Computed values

| compound | space group | system | functional | remark | result |
|---|---|---|---|---|---|
| C4H8N2Se4 | C2/m | - | HSE06+D3(BJ) | - | calculated bandgap energy 0.75 eV |
| C40 titanium disilicide | - | +0.5% [1-100] uniaxial strain | HSE | - | DOS within ~0.2 eV of E_F 0.307 states/eV per atom; energy difference ΔE with respect to the unstrained lattice 0.343 meV/atom; stress along the uniaxial loading direction (positive for tension) 1.615 GPa |
| WCaSe4 | I41/a, #88 | - | GGA-PBEsol | - | heat of formation -0.62 eV per atom |
| Al4CuIr5 | P4/mmm, #123 | -0.5% biaxial strain parallel to (001) | r²SCAN | - | DOS within ~0.2 eV of E_F 0.241 states/eV per atom; energy difference ΔE with respect to the unstrained lattice 0.935 meV/atom; avg. in-plane stress (+ = tension) -2.227 GPa |
| Au5Ti3 | P4/mmm, #123 | - | BEEF-vdW | - | mean atomic volume 17.6 Å^3/atom |
| CrNaCs2I6 | P-3m1, #164 | - | GGA-PBEsol | - | hole effective mass (harmonic mean over directions) 0.983 m0; largest on-site spin moment 2.989 Bohr magnetons |
| Sn2PbMgSe4 | P2/m, #10 | - | DFT-LDA | - | mean atomic volume 25.5 Å^3/atom |
| C6H16I2N2Pd | C2/c, #15 | P = 1 GPa | r²SCAN | doubtful | hole effective mass (harmonic mean over directions) 2.025 m0 |